Simulation summary

transition-state theory on r²SCAN+rVV10 (no better than guessing on published processes) predicts that the initial uptake of bis(ethylcyclopentadienyl)ruthenium after the inhibitor aniline (100 Pa; a layer with a one-molecule gap in each cell wherever it stays) on bare Mo(110) versus methylated amorphous SiO2 (a model of SiOCH), with 2.8 Si-CH3 and 1.4 OH per nm² (precursor at 10 Pa) (remark: this method missed its lab check on sticking probabilities; first steps on ideal surfaces, not a film's selectivity; one patch of a glass that a learned potential made; the limits are for a further step that takes 1 s or no time; the slab may have a lower form; this approach missed its lab check on selectivity; uptake on SiOCH is rough) has a lower limit of log_10[R_uptake(Mo(110))/R_uptake(SiOCH)] at 150 °C of 18.8 and an upper limit of the common logarithm of the uptake rate on Mo(110) divided by that on SiOCH, 150 °C of 22.8.